Simulation summary

1. ScIn17N18 (R3m), temperature: 300, grain: 20: r2SCAN+rVV10 lattice thermal conductivity along the most conductive direction at 300 K (BTE, r2SCAN) 63.28 W m-1 K-1, isotropic average of the lattice thermal conductivity tensor at 300 K without isotopic disorder (phonon Boltzmann equation, r2SCAN meta-GGA) 58.08 W m-1 K-1, proportion of heat-carrying phonon scattering due to four-phonon interactions in an r2SCAN BTE calculation at 300 K 7.3 %, cutoff MFP giving half of the total lattice thermal conductivity at 300 K by the BTE with the r2SCAN meta-GGA 341.1 nm, a-axis lattice thermal conductivity at 300 K (r2SCAN, phonon BTE) 54.93 W m-1 K-1, component of the lattice thermal conductivity tensor along b at 300 K (DFT-r2SCAN, BTE) 54.93 W m-1 K-1
2. Mn4NiMgSr2O12 (C2/m), temperature: 300: r2SCAN (remark: without scattering by spins) lattice thermal conductivity along the most conductive direction at 300 K (BTE, r2SCAN) 17.36 W m-1 K-1, isotropic average of the lattice thermal conductivity tensor at 300 K without isotopic disorder (phonon Boltzmann equation, r2SCAN meta-GGA) 13.45 W m-1 K-1, a-axis lattice thermal conductivity at 300 K (r2SCAN, phonon BTE) 17.36 W m-1 K-1, component of the lattice thermal conductivity tensor along b at 300 K (DFT-r2SCAN, BTE) 16.73 W m-1 K-1, c-axis lattice thermal conductivity at 300 K from the Boltzmann transport equation with r2SCAN 5.62 W m-1 K-1
3. GaAl3As4 (I-42m), temperature: 300: r2SCAN lattice thermal conductivity along the most conductive direction at 300 K (BTE, r2SCAN) 47.69 W m-1 K-1, isotropic average of the lattice thermal conductivity tensor at 300 K without isotopic disorder (phonon Boltzmann equation, r2SCAN meta-GGA) 47.84 W m-1 K-1, proportion of heat-carrying phonon scattering due to four-phonon interactions in an r2SCAN BTE calculation at 300 K 10.4 %, cutoff MFP giving half of the total lattice thermal conductivity at 300 K by the BTE with the r2SCAN meta-GGA 358.9 nm, a-axis lattice thermal conductivity at 300 K (r2SCAN, phonon BTE) 47.69 W m-1 K-1, component of the lattice thermal conductivity tensor along b at 300 K (DFT-r2SCAN, BTE) 47.69 W m-1 K-1
4. β-FeP4 (C2/c): r2SCAN lattice thermal conductivity along the most conductive direction at 300 K (BTE, r2SCAN) 58.13 W m-1 K-1
5. BeGeAs2 (I-42d), temperature: 300: r2SCAN+rVV10 lattice thermal conductivity along the most conductive direction at 300 K (BTE, r2SCAN) 47.56 W m-1 K-1, isotropic average of the lattice thermal conductivity tensor at 300 K without isotopic disorder (phonon Boltzmann equation, r2SCAN meta-GGA) 49.68 W m-1 K-1, proportion of heat-carrying phonon scattering due to four-phonon interactions in an r2SCAN BTE calculation at 300 K 6.0 %, cutoff MFP giving half of the total lattice thermal conductivity at 300 K by the BTE with the r2SCAN meta-GGA 386.9 nm, a-axis lattice thermal conductivity at 300 K (r2SCAN, phonon BTE) 47.56 W m-1 K-1, component of the lattice thermal conductivity tensor along b at 300 K (DFT-r2SCAN, BTE) 47.56 W m-1 K-1
6. Cd3MgSe4 (P-43m), temperature: 300: r2SCAN+rVV10 lattice thermal conductivity along the most conductive direction at 300 K (BTE, r2SCAN) 4.76 W m-1 K-1, isotropic average of the lattice thermal conductivity tensor at 300 K without isotopic disorder (phonon Boltzmann equation, r2SCAN meta-GGA) 4.83 W m-1 K-1, relative weight of four-phonon processes in the scattering of heat-conducting phonons at 300 K from r2SCAN with van der Waals interactions 25 %, cutoff MFP giving half of the total lattice thermal conductivity at 300 K by the BTE with the r2SCAN meta-GGA 107.0 nm, a-axis lattice thermal conductivity at 300 K (r2SCAN, phonon BTE) 4.76 W m-1 K-1, component of the lattice thermal conductivity tensor along b at 300 K (DFT-r2SCAN, BTE) 4.76 W m-1 K-1
7. Y2O2Se (P63/mmc), temperature: 300: r2SCAN+rVV10 lattice thermal conductivity along the most conductive direction at 300 K (BTE, r2SCAN) 17.93 W m-1 K-1, isotropic average of the lattice thermal conductivity tensor at 300 K without isotopic disorder (phonon Boltzmann equation, r2SCAN meta-GGA) 17.02 W m-1 K-1, proportion of heat-carrying phonon scattering due to four-phonon interactions in an r2SCAN BTE calculation at 300 K 4.3 %, cutoff MFP giving half of the total lattice thermal conductivity at 300 K by the BTE with the r2SCAN meta-GGA 43.7 nm, a-axis lattice thermal conductivity at 300 K (r2SCAN, phonon BTE) 17.93 W m-1 K-1, component of the lattice thermal conductivity tensor along b at 300 K (DFT-r2SCAN, BTE) 17.93 W m-1 K-1
8. Nb2MgCu4Te8 (I-42m): r2SCAN+rVV10 lattice thermal conductivity along the most conductive direction at 300 K (BTE, r2SCAN) 4.40 W m-1 K-1
9. PtRh3Y3LaSbTe3 (Amm2), temperature: 300: r2SCAN+rVV10 lattice thermal conductivity along the most conductive direction at 300 K (BTE, r2SCAN) 2.21 W m-1 K-1, isotropic average of the lattice thermal conductivity tensor at 300 K without isotopic disorder (phonon Boltzmann equation, r2SCAN meta-GGA) 1.81 W m-1 K-1, proportion of heat-carrying phonon scattering due to four-phonon interactions in an r2SCAN BTE calculation at 300 K 12.9 %, cutoff MFP giving half of the total lattice thermal conductivity at 300 K by the BTE with the r2SCAN meta-GGA 22.5 nm, a-axis lattice thermal conductivity at 300 K (r2SCAN, phonon BTE) 2.21 W m-1 K-1, component of the lattice thermal conductivity tensor along b at 300 K (DFT-r2SCAN, BTE) 1.54 W m-1 K-1
10. Ru3CoSb9Te3 (R3), temperature: 300, grain: 50: r2SCAN lattice thermal conductivity along the most conductive direction at 300 K (BTE, r2SCAN) 11.43 W m-1 K-1, isotropic average of the lattice thermal conductivity tensor at 300 K without isotopic disorder (phonon Boltzmann equation, r2SCAN meta-GGA) 11.21 W m-1 K-1, proportion of heat-carrying phonon scattering due to four-phonon interactions in an r2SCAN BTE calculation at 300 K 2.9 %, cutoff MFP giving half of the total lattice thermal conductivity at 300 K by the BTE with the r2SCAN meta-GGA 191.5 nm, a-axis lattice thermal conductivity at 300 K (r2SCAN, phonon BTE) 10.76 W m-1 K-1, component of the lattice thermal conductivity tensor along b at 300 K (DFT-r2SCAN, BTE) 10.76 W m-1 K-1
11. ZnMgO2 (Pmc2_1), temperature: 300: r2SCAN lattice thermal conductivity along the most conductive direction at 300 K (BTE, r2SCAN) 38.80 W m-1 K-1, isotropic average of the lattice thermal conductivity tensor at 300 K without isotopic disorder (phonon Boltzmann equation, r2SCAN meta-GGA) 35.63 W m-1 K-1, proportion of heat-carrying phonon scattering due to four-phonon interactions in an r2SCAN BTE calculation at 300 K 5.9 %, cutoff MFP giving half of the total lattice thermal conductivity at 300 K by the BTE with the r2SCAN meta-GGA 113.3 nm, a-axis lattice thermal conductivity at 300 K (r2SCAN, phonon BTE) 38.80 W m-1 K-1, component of the lattice thermal conductivity tensor along b at 300 K (DFT-r2SCAN, BTE) 28.25 W m-1 K-1
12. GaNaSi7P2 (P2_1/m), temperature: 300: r2SCAN lattice thermal conductivity along the most conductive direction at 300 K (BTE, r2SCAN) 12.89 W m-1 K-1, isotropic average of the lattice thermal conductivity tensor at 300 K without isotopic disorder (phonon Boltzmann equation, r2SCAN meta-GGA) 8.40 W m-1 K-1, proportion of heat-carrying phonon scattering due to four-phonon interactions in an r2SCAN BTE calculation at 300 K 14.1 %, cutoff MFP giving half of the total lattice thermal conductivity at 300 K by the BTE with the r2SCAN meta-GGA 24.7 nm, a-axis lattice thermal conductivity at 300 K (r2SCAN, phonon BTE) 9.50 W m-1 K-1, component of the lattice thermal conductivity tensor along b at 300 K (DFT-r2SCAN, BTE) 12.89 W m-1 K-1
13. SnTm2S5 (Imm2), temperature: 300: r2SCAN lattice thermal conductivity along the most conductive direction at 300 K (BTE, r2SCAN) 7.64 W m-1 K-1, isotropic average of the lattice thermal conductivity tensor at 300 K without isotopic disorder (phonon Boltzmann equation, r2SCAN meta-GGA) 4.65 W m-1 K-1, proportion of heat-carrying phonon scattering due to four-phonon interactions in an r2SCAN BTE calculation at 300 K 16.6 %, cutoff MFP giving half of the total lattice thermal conductivity at 300 K by the BTE with the r2SCAN meta-GGA 38.2 nm, a-axis lattice thermal conductivity at 300 K (r2SCAN, phonon BTE) 7.64 W m-1 K-1, component of the lattice thermal conductivity tensor along b at 300 K (DFT-r2SCAN, BTE) 2.20 W m-1 K-1
14. ScSe2 (C2/m), temperature: 300: r2SCAN lattice thermal conductivity along the most conductive direction at 300 K (BTE, r2SCAN) 5.36 W m-1 K-1, isotropic average of the lattice thermal conductivity tensor at 300 K without isotopic disorder (phonon Boltzmann equation, r2SCAN meta-GGA) 4.91 W m-1 K-1, proportion of heat-carrying phonon scattering due to four-phonon interactions in an r2SCAN BTE calculation at 300 K 3.8 %, cutoff MFP giving half of the total lattice thermal conductivity at 300 K by the BTE with the r2SCAN meta-GGA 29.1 nm, a-axis lattice thermal conductivity at 300 K (r2SCAN, phonon BTE) 4.81 W m-1 K-1, component of the lattice thermal conductivity tensor along b at 300 K (DFT-r2SCAN, BTE) 4.34 W m-1 K-1
15. ScTi4Ni4CuSn5 (R3m), temperature: 300: r2SCAN lattice thermal conductivity along the most conductive direction at 300 K (BTE, r2SCAN) 11.87 W m-1 K-1, isotropic average of the lattice thermal conductivity tensor at 300 K without isotopic disorder (phonon Boltzmann equation, r2SCAN meta-GGA) 11.60 W m-1 K-1, proportion of heat-carrying phonon scattering due to four-phonon interactions in an r2SCAN BTE calculation at 300 K 3.0 %, cutoff MFP giving half of the total lattice thermal conductivity at 300 K by the BTE with the r2SCAN meta-GGA 84.6 nm, a-axis lattice thermal conductivity at 300 K (r2SCAN, phonon BTE) 11.87 W m-1 K-1, component of the lattice thermal conductivity tensor along b at 300 K (DFT-r2SCAN, BTE) 11.87 W m-1 K-1
16. ZnHgTe2 (I-42d), temperature: 300: r2SCAN+rVV10 lattice thermal conductivity along the most conductive direction at 300 K (BTE, r2SCAN) 1.12 W m-1 K-1, isotropic average of the lattice thermal conductivity tensor at 300 K without isotopic disorder (phonon Boltzmann equation, r2SCAN meta-GGA) 1.05 W m-1 K-1, proportion of heat-carrying phonon scattering due to four-phonon interactions in an r2SCAN BTE calculation at 300 K 30.0 %, cutoff MFP giving half of the total lattice thermal conductivity at 300 K by the BTE with the r2SCAN meta-GGA 35.6 nm, a-axis lattice thermal conductivity at 300 K (r2SCAN, phonon BTE) 1.01 W m-1 K-1, component of the lattice thermal conductivity tensor along b at 300 K (DFT-r2SCAN, BTE) 1.01 W m-1 K-1